Relaxed structures from a DFT study of interstitial N at the threading edge (a-type) dislocation in AlN (P63mc)

They can include metastable forms and reference structures, such as a clean host or a free molecule. Learned potentials proposed many of the starting structures, and made any amorphous part.

The defect in the dipole's cell (Al340N341, charge +1), relaxed in r2SCAN:
681
Lattice="26.4386 0 -0.0002 1.6211 26.9622 -0.0001 0 0 9.9566" pbc="T T T"
Al 19.337 16.46 0.001
Al 20.894 18.989 0.111
N 6.226 8.727 1.849
N 11.772 8.756 1.85
N 8.998 9.052 1.813
N 7.499 11.605 1.849
N 22.223 16.198 1.845
N 23.593 18.944 1.82
N 19.881 22.054 1.809
N 22.17 0.138 1.892
N 18.898 0.183 1.895
N 25.471 0.237 1.891
N 2.359 0.409 1.889
N 15.574 0.37 1.893
N 5.679 0.583 1.89
N 12.256 0.569 1.893
N 8.969 0.661 1.893
N 20.557 2.811 1.889
N 23.791 2.816 1.888
N 0.625 2.916 1.888
N 17.31 2.898 1.892
N 3.942 3.086 1.89
N 14.006 3.08 1.892
N 7.302 3.295 1.893
N 10.652 3.298 1.895
N 19.002 5.514 1.888
N 22.181 5.468 1.885
N 25.368 5.504 1.885
N 2.155 5.625 1.889
N 15.796 5.64 1.893
N 5.45 5.842 1.897
N 12.511 5.862 1.9
N 8.989 6.239 1.925
N 20.663 8.181 1.879
N 23.727 8.168 1.877
N 17.623 8.288 1.88
N 26.782 8.253 1.876
N 3.347 8.438 1.872
N 14.641 8.477 1.876
N 22.204 10.87 1.873
N 25.192 10.913 1.869
N 19.226 10.96 1.876
N 1.702 11.093 1.869
N 16.294 11.158 1.878
N 4.605 11.348 1.863
N 13.391 11.385 1.867
N 10.494 11.617 1.85
N 20.738 13.61 1.873
N 23.69 13.566 1.862
N 26.613 13.744 1.866
N 17.838 13.848 1.884
N 3.077 14 1.868
N 14.921 14.052 1.875
N 6.002 14.219 1.862
N 11.992 14.241 1.866
N 8.996 14.3 1.861
N 25.108 16.366 1.856
N 19.378 16.536 1.897
N 1.549 16.657 1.868
N 16.451 16.727 1.883
N 4.489 16.861 1.867
N 13.502 16.894 1.875
N 7.484 16.97 1.868
N 10.503 16.98 1.87
N 26.376 19.299 1.861
N 18.066 19.378 1.887
N 2.889 19.495 1.869
N 15.084 19.543 1.884
N 5.918 19.618 1.872
N 12.048 19.643 1.878
N 8.983 19.669 1.875
N 24.067 21.771 1.891
N 27.399 22.032 1.881
N 16.858 22.131 1.89
N 4.186 22.2 1.881
N 7.376 22.301 1.881
N 10.544 22.325 1.883
N 13.702 22.267 1.886
N 22.135 24.4 1.903
N 25.503 24.505 1.894
N 18.751 24.626 1.893
N 2.41 24.705 1.887
N 15.442 24.83 1.892
N 5.703 24.869 1.886
N 12.19 24.95 1.89
N 8.956 24.962 1.887
N 21.005 19.222 1.974
Al 18.92 2.005 2.469
Al 22.174 1.957 2.467
Al 25.447 2.041 2.468
Al 2.317 2.202 2.468
Al 15.621 2.177 2.469
Al 5.651 2.386 2.469
Al 12.293 2.377 2.47
Al 8.975 2.476 2.469
Al 20.581 4.615 2.471
Al 23.781 4.617 2.47
Al 0.568 4.711 2.471
Al 17.372 4.703 2.472
Al 3.841 4.873 2.473
Al 14.111 4.876 2.474
Al 7.197 5.084 2.494
Al 10.754 5.093 2.491
Al 19.108 7.312 2.476
Al 22.191 7.264 2.474
Al 25.283 7.299 2.474
Al 1.915 7.416 2.475
Al 16.058 7.436 2.478
Al 4.917 7.607 2.477
Al 13.074 7.629 2.479
Al 7.749 7.915 2.482
Al 10.259 7.934 2.486
Al 20.691 9.97 2.477
Al 23.711 9.955 2.474
Al 26.72 10.043 2.473
Al 17.7 10.084 2.478
Al 3.239 10.233 2.47
Al 14.761 10.278 2.474
Al 6.139 10.503 2.466
Al 11.863 10.53 2.468
Al 8.999 10.75 2.465
Al 22.205 12.643 2.476
Al 19.226 12.741 2.481
Al 25.198 12.688 2.471
Al 1.7 12.882 2.469
Al 16.312 12.958 2.478
Al 4.606 13.134 2.467
Al 13.398 13.172 2.472
Al 7.519 13.355 2.469
Al 10.48 13.366 2.471
Al 23.709 15.316 2.473
Al 20.72 15.368 2.487
Al 26.631 15.521 2.468
Al 17.845 15.645 2.487
Al 3.084 15.79 2.467
Al 14.924 15.842 2.477
Al 6.016 15.991 2.469
Al 11.98 16.013 2.473
Al 8.996 16.068 2.471
Al 22.226 17.899 2.483
Al 25.085 18.125 2.456
Al 19.456 18.337 2.525
Al 1.483 18.447 2.467
Al 16.518 18.513 2.483
Al 4.441 18.644 2.467
Al 7.464 18.749 2.469
Al 13.534 18.677 2.475
Al 10.507 18.759 2.471
Al 22.767 20.454 2.505
Al 25.886 21.033 2.457
Al 18.348 21.135 2.469
Al 2.639 21.266 2.46
Al 15.23 21.325 2.469
Al 5.813 21.398 2.464
Al 12.103 21.428 2.469
Al 8.966 21.452 2.467
Al 23.865 23.596 2.464
Al 20.389 23.743 2.477
Al 27.24 23.815 2.462
Al 17.028 23.916 2.466
Al 4.1 23.985 2.464
Al 7.35 24.09 2.466
Al 10.566 24.116 2.468
Al 13.78 24.058 2.468
Al 22.153 26.26 2.465
Al 25.465 26.322 2.466
Al 18.813 26.445 2.463
Al 2.357 26.497 2.466
Al 15.491 26.629 2.468
Al 5.674 26.663 2.466
Al 8.957 26.762 2.467
Al 12.212 26.751 2.468
N 7.717 7.827 4.335
N 10.29 7.837 4.337
N 6.144 10.475 4.347
N 11.861 10.5 4.349
N 9.002 10.72 4.322
N 7.528 13.335 4.345
N 10.475 13.347 4.346
N 23.719 15.293 4.348
N 22.234 17.846 4.332
N 25.082 18.108 4.325
N 18.918 2.021 4.38
N 22.172 1.971 4.379
N 25.447 2.063 4.377
N 2.317 2.23 4.378
N 15.62 2.202 4.38
N 5.656 2.413 4.383
N 12.292 2.401 4.385
N 8.977 2.497 4.384
N 20.583 4.625 4.375
N 23.78 4.629 4.374
N 0.564 4.728 4.374
N 17.377 4.715 4.377
N 3.836 4.895 4.378
N 14.117 4.894 4.381
N 7.216 5.118 4.386
N 10.744 5.122 4.387
N 19.114 7.309 4.368
N 22.191 7.265 4.367
N 25.278 7.299 4.365
N 1.902 7.409 4.362
N 16.074 7.425 4.366
N 4.887 7.583 4.355
N 13.108 7.602 4.358
N 23.712 9.948 4.362
N 20.688 9.961 4.365
N 26.725 10.031 4.359
N 17.695 10.068 4.366
N 3.245 10.214 4.358
N 14.758 10.257 4.364
N 22.203 12.631 4.361
N 19.213 12.723 4.366
N 25.211 12.673 4.355
N 1.716 12.864 4.356
N 16.301 12.938 4.368
N 4.622 13.113 4.354
N 13.388 13.152 4.36
N 20.708 15.344 4.365
N 26.643 15.505 4.351
N 17.841 15.627 4.376
N 3.095 15.772 4.357
N 14.92 15.828 4.368
N 6.025 15.977 4.354
N 11.976 16 4.359
N 8.998 16.057 4.354
N 19.47 18.31 4.402
N 1.475 18.432 4.356
N 16.541 18.512 4.378
N 4.438 18.636 4.36
N 7.464 18.745 4.362
N 13.543 18.67 4.37
N 10.51 18.756 4.365
N 22.687 20.54 4.406
N 25.843 21.045 4.379
N 18.418 21.156 4.379
N 2.62 21.273 4.374
N 15.256 21.329 4.379
N 5.806 21.407 4.371
N 12.113 21.433 4.374
N 8.967 21.46 4.371
N 23.856 23.607 4.385
N 20.381 23.725 4.382
N 27.23 23.834 4.378
N 17.046 23.936 4.384
N 4.095 24.005 4.376
N 7.35 24.107 4.375
N 10.57 24.13 4.377
N 13.788 24.071 4.38
N 22.145 26.264 4.386
N 25.462 26.343 4.381
N 2.356 26.524 4.378
N 18.813 26.473 4.375
N 5.676 26.69 4.379
N 15.494 26.653 4.382
N 8.96 26.783 4.379
N 12.214 26.771 4.381
Al 7.303 3.324 4.947
Al 10.649 3.325 4.947
Al 2.147 5.639 4.95
Al 5.439 5.852 4.933
Al 12.523 5.872 4.933
Al 8.991 6.298 4.854
Al 6.231 8.693 4.948
Al 8.999 8.993 4.935
Al 24.089 21.791 4.939
Al 18.895 0.223 4.958
Al 22.175 0.17 4.956
Al 25.479 0.271 4.955
Al 2.364 0.442 4.956
Al 15.561 0.414 4.959
Al 5.682 0.61 4.955
Al 12.25 0.596 4.957
Al 8.968 0.682 4.955
Al 20.558 2.835 4.957
Al 23.795 2.84 4.955
Al 0.628 2.945 4.954
Al 17.307 2.927 4.956
Al 3.943 3.115 4.952
Al 14.002 3.111 4.954
Al 19.006 5.525 4.956
Al 22.182 5.48 4.956
Al 25.366 5.517 4.954
Al 15.805 5.651 4.951
Al 20.664 8.178 4.962
Al 23.727 8.165 4.96
Al 26.782 8.247 4.958
Al 17.625 8.279 4.962
Al 3.342 8.424 4.957
Al 14.646 8.46 4.96
Al 11.768 8.719 4.95
Al 19.217 10.941 4.967
Al 22.204 10.856 4.966
Al 25.201 10.898 4.962
Al 1.715 11.073 4.958
Al 16.283 11.136 4.964
Al 4.621 11.323 4.955
Al 13.378 11.361 4.96
Al 7.513 11.575 4.953
Al 10.483 11.587 4.955
Al 23.701 13.539 4.967
Al 20.727 13.582 4.974
Al 26.631 13.721 4.959
Al 17.822 13.819 4.969
Al 3.097 13.974 4.956
Al 14.905 14.028 4.965
Al 6.019 14.196 4.957
Al 11.978 14.219 4.961
Al 8.998 14.282 4.956
Al 22.229 16.153 4.982
Al 25.12 16.34 4.958
Al 19.37 16.487 4.985
Al 1.565 16.631 4.957
Al 16.443 16.706 4.975
Al 4.502 16.842 4.959
Al 13.493 16.876 4.967
Al 7.489 16.958 4.959
Al 10.5 16.968 4.961
Al 23.578 18.902 4.954
Al 21.054 19.068 4.998
Al 26.362 19.272 4.96
Al 18.085 19.364 5.003
Al 2.883 19.482 4.961
Al 15.089 19.531 4.973
Al 5.916 19.613 4.961
Al 12.049 19.637 4.965
Al 8.983 19.666 4.961
Al 27.397 22.046 4.957
Al 16.854 22.148 4.979
Al 4.185 22.213 4.958
Al 7.376 22.312 4.959
Al 10.545 22.333 4.961
Al 13.704 22.274 4.966
Al 22.15 24.443 4.968
Al 25.514 24.541 4.955
Al 2.414 24.735 4.957
Al 18.716 24.706 4.972
Al 5.706 24.893 4.957
Al 15.432 24.858 4.964
Al 8.957 24.98 4.958
Al 12.187 24.968 4.959
Al 19.868 22.097 5.097
N 6.226 8.727 6.827
N 11.773 8.757 6.828
N 8.998 9.052 6.791
N 25.192 10.913 6.848
N 1.702 11.092 6.847
N 4.606 11.348 6.842
N 13.391 11.386 6.846
N 7.499 11.605 6.828
N 10.494 11.617 6.829
N 23.692 13.564 6.842
N 26.614 13.742 6.844
N 3.077 13.999 6.846
N 6.003 14.219 6.841
N 11.992 14.241 6.844
N 8.997 14.3 6.84
N 22.229 16.199 6.841
N 25.114 16.363 6.834
N 1.552 16.657 6.847
N 4.491 16.861 6.846
N 7.485 16.97 6.846
N 10.504 16.98 6.848
N 23.617 18.935 6.809
N 26.382 19.299 6.842
N 2.892 19.495 6.847
N 24.071 21.778 6.849
N 22.169 0.141 6.871
N 18.897 0.19 6.874
N 25.471 0.238 6.868
N 2.359 0.409 6.867
N 15.57 0.381 6.871
N 5.679 0.583 6.869
N 12.256 0.57 6.872
N 8.969 0.661 6.871
N 20.557 2.813 6.867
N 23.791 2.816 6.866
N 0.625 2.916 6.866
N 17.309 2.902 6.87
N 3.942 3.086 6.868
N 14.004 3.084 6.871
N 7.302 3.295 6.872
N 10.652 3.298 6.873
N 19.002 5.515 6.866
N 22.181 5.469 6.863
N 25.368 5.504 6.864
N 2.155 5.625 6.867
N 15.796 5.641 6.871
N 5.45 5.842 6.875
N 12.51 5.864 6.878
N 8.989 6.239 6.903
N 20.663 8.182 6.858
N 23.727 8.168 6.856
N 17.623 8.289 6.859
N 26.783 8.252 6.854
N 3.347 8.438 6.85
N 14.641 8.477 6.854
N 22.204 10.87 6.851
N 19.227 10.96 6.855
N 16.294 11.159 6.855
N 20.739 13.611 6.851
N 17.84 13.85 6.86
N 14.922 14.054 6.854
N 19.385 16.54 6.871
N 16.454 16.731 6.862
N 13.504 16.895 6.854
N 21.049 19.22 6.857
N 18.08 19.392 6.874
N 15.091 19.544 6.86
N 5.919 19.618 6.85
N 12.051 19.643 6.856
N 8.984 19.669 6.853
N 20.021 21.983 6.875
N 27.395 22.031 6.861
N 16.875 22.132 6.871
N 4.185 22.2 6.859
N 7.376 22.301 6.86
N 10.546 22.324 6.862
N 13.709 22.266 6.866
N 22.139 24.409 6.884
N 25.503 24.506 6.871
N 2.409 24.705 6.866
N 18.739 24.662 6.873
N 15.442 24.832 6.871
N 5.703 24.869 6.865
N 12.19 24.949 6.868
N 8.956 24.962 6.866
Al 22.682 20.479 7.24
Al 18.92 2.008 7.447
Al 22.173 1.958 7.446
Al 25.447 2.041 7.445
Al 2.317 2.202 7.446
Al 15.619 2.181 7.449
Al 5.651 2.386 7.447
Al 12.293 2.378 7.448
Al 8.975 2.476 7.447
Al 20.581 4.616 7.449
Al 23.781 4.618 7.448
Al 0.568 4.711 7.449
Al 3.239 10.233 7.449
Al 6.139 10.502 7.444
Al 11.864 10.53 7.447
Al 9 10.75 7.443
Al 1.701 12.881 7.447
Al 4.607 13.134 7.445
Al 7.519 13.355 7.448
Al 10.48 13.366 7.449
Al 26.634 15.52 7.445
Al 3.086 15.79 7.446
Al 6.017 15.991 7.448
Al 8.997 16.068 7.449
Al 25.096 18.122 7.439
Al 1.487 18.448 7.444
Al 4.443 18.644 7.446
Al 7.465 18.749 7.447
Al 10.509 18.76 7.449
Al 25.869 21.036 7.418
Al 2.637 21.266 7.436
Al 5.813 21.399 7.442
Al 12.107 21.428 7.448
Al 8.967 21.452 7.445
Al 23.863 23.595 7.431
Al 20.369 23.708 7.441
Al 27.238 23.815 7.438
Al 17.037 23.922 7.446
Al 4.1 23.985 7.442
Al 7.35 24.09 7.444
Al 10.567 24.116 7.446
Al 13.782 24.057 7.447
Al 22.149 26.259 7.444
Al 25.464 26.324 7.44
Al 2.357 26.497 7.443
Al 18.81 26.451 7.45
Al 15.492 26.632 7.447
Al 5.674 26.663 7.444
Al 8.957 26.762 7.445
Al 12.213 26.751 7.446
Al 17.372 4.705 7.45
Al 3.841 4.873 7.451
Al 14.11 4.878 7.452
Al 7.198 5.084 7.472
Al 10.753 5.094 7.47
Al 19.108 7.313 7.454
Al 22.191 7.265 7.453
Al 25.283 7.299 7.452
Al 1.916 7.416 7.454
Al 16.058 7.437 7.456
Al 4.917 7.607 7.455
Al 13.074 7.63 7.457
Al 7.749 7.914 7.461
Al 10.26 7.934 7.464
Al 20.691 9.971 7.455
Al 23.711 9.955 7.453
Al 26.72 10.043 7.451
Al 17.7 10.085 7.456
Al 14.761 10.278 7.452
Al 22.205 12.643 7.455
Al 19.227 12.743 7.459
Al 25.2 12.688 7.45
Al 16.313 12.959 7.454
Al 13.399 13.173 7.451
Al 23.715 15.315 7.453
Al 20.72 15.371 7.466
Al 17.85 15.649 7.461
Al 14.926 15.844 7.456
Al 11.981 16.013 7.452
Al 22.233 17.914 7.455
Al 19.491 18.355 7.465
Al 16.531 18.521 7.462
Al 13.54 18.679 7.453
Al 18.42 21.162 7.452
Al 15.246 21.327 7.451
N 19.114 7.309 9.346
N 22.191 7.266 9.346
N 25.278 7.301 9.343
N 1.901 7.411 9.34
N 16.074 7.424 9.344
N 4.886 7.583 9.334
N 13.108 7.601 9.336
N 7.717 7.827 9.314
N 10.29 7.837 9.315
N 23.712 9.95 9.34
N 20.688 9.962 9.343
N 26.724 10.033 9.338
N 17.694 10.067 9.344
N 3.244 10.215 9.336
N 14.757 10.255 9.341
N 6.144 10.475 9.325
N 11.861 10.499 9.327
N 9.001 10.72 9.3
N 22.202 12.635 9.339
N 19.212 12.723 9.344
N 25.206 12.679 9.334
N 1.714 12.865 9.335
N 16.296 12.931 9.345
N 4.621 13.114 9.332
N 13.385 13.15 9.338
N 7.528 13.335 9.323
N 10.474 13.346 9.324
N 20.701 15.349 9.342
N 23.709 15.31 9.327
N 26.639 15.508 9.33
N 3.093 15.772 9.335
N 14.912 15.825 9.346
N 6.023 15.977 9.333
N 11.972 15.999 9.337
N 8.996 16.057 9.333
N 22.182 17.911 9.325
N 25.067 18.114 9.31
N 1.47 18.433 9.335
N 4.436 18.636 9.339
N 7.462 18.745 9.34
N 13.534 18.671 9.347
N 10.507 18.756 9.343
N 22.843 20.67 9.261
N 5.806 21.407 9.349
N 8.966 21.46 9.349
N 18.917 2.022 9.359
N 22.173 1.975 9.357
N 25.449 2.068 9.355
N 2.318 2.231 9.356
N 15.62 2.199 9.36
N 5.656 2.413 9.361
N 12.292 2.4 9.363
N 8.977 2.497 9.363
N 20.582 4.626 9.353
N 23.78 4.631 9.352
N 0.564 4.729 9.352
N 17.377 4.715 9.356
N 3.836 4.896 9.357
N 14.117 4.893 9.36
N 7.216 5.118 9.365
N 10.744 5.121 9.366
N 17.819 15.606 9.351
N 19.395 18.251 9.356
N 16.512 18.506 9.355
N 18.415 21.149 9.36
N 25.852 21.054 9.354
N 2.623 21.273 9.351
N 15.258 21.331 9.36
N 12.112 21.434 9.353
N 23.874 23.645 9.365
N 20.382 23.747 9.357
N 27.232 23.839 9.357
N 17.048 23.935 9.364
N 4.096 24.006 9.354
N 7.35 24.108 9.354
N 10.57 24.13 9.355
N 13.789 24.072 9.359
N 22.148 26.276 9.366
N 25.468 26.359 9.357
N 2.357 26.527 9.356
N 18.812 26.465 9.365
N 5.677 26.69 9.357
N 15.494 26.651 9.361
N 8.96 26.783 9.358
N 12.214 26.771 9.359
N 21.487 20.738 9.617
Al 8.991 6.298 9.832
Al 18.893 0.221 9.933
Al 22.176 0.175 9.932
Al 25.482 0.278 9.933
Al 2.365 0.443 9.934
Al 15.565 0.407 9.935
Al 5.683 0.61 9.933
Al 12.251 0.595 9.934
Al 8.968 0.682 9.933
Al 20.558 2.836 9.934
Al 23.796 2.842 9.933
Al 0.629 2.947 9.932
Al 17.307 2.926 9.934
Al 3.943 3.115 9.931
Al 14.003 3.109 9.932
Al 7.303 3.324 9.925
Al 10.65 3.324 9.926
Al 19.006 5.525 9.934
Al 22.182 5.481 9.935
Al 25.367 5.519 9.932
Al 2.147 5.64 9.928
Al 15.805 5.651 9.929
Al 5.439 5.852 9.911
Al 12.523 5.871 9.911
Al 20.664 8.178 9.94
Al 23.727 8.166 9.938
Al 26.781 8.249 9.937
Al 17.625 8.279 9.94
Al 3.342 8.425 9.936
Al 14.646 8.458 9.939
Al 6.231 8.693 9.927
Al 11.768 8.718 9.928
Al 8.999 8.993 9.913
Al 19.217 10.941 9.945
Al 22.204 10.858 9.944
Al 25.199 10.902 9.94
Al 1.714 11.074 9.937
Al 16.281 11.132 9.942
Al 4.62 11.324 9.933
Al 13.377 11.359 9.938
Al 7.512 11.575 9.932
Al 10.483 11.587 9.933
Al 23.696 13.55 9.944
Al 26.63 13.723 9.938
Al 17.814 13.808 9.948
Al 3.097 13.975 9.935
Al 14.902 14.026 9.943
Al 6.019 14.196 9.935
Al 11.977 14.218 9.939
Al 8.997 14.282 9.935
Al 22.217 16.182 9.945
Al 25.117 16.343 9.939
Al 1.564 16.631 9.935
Al 16.433 16.702 9.95
Al 4.5 16.842 9.937
Al 13.488 16.876 9.944
Al 7.488 16.958 9.937
Al 10.498 16.968 9.939
Al 23.563 18.913 9.922
Al 26.357 19.274 9.937
Al 2.881 19.482 9.94
Al 15.077 19.534 9.95
Al 5.915 19.613 9.939
Al 12.044 19.638 9.943
Al 8.981 19.666 9.94
Al 24.191 21.875 9.936
Al 20.058 21.974 9.879
Al 16.881 22.14 9.94
Al 27.409 22.051 9.932
Al 4.187 22.214 9.936
Al 7.376 22.312 9.937
Al 10.545 22.334 9.939
Al 13.707 22.275 9.941
Al 22.138 24.455 9.929
Al 25.525 24.568 9.933
Al 2.417 24.739 9.935
Al 18.744 24.671 9.93
Al 5.707 24.894 9.935
Al 15.439 24.853 9.938
Al 8.957 24.981 9.936
Al 12.188 24.968 9.937
Al 20.727 13.585 9.952
Al 18.053 19.363 9.954
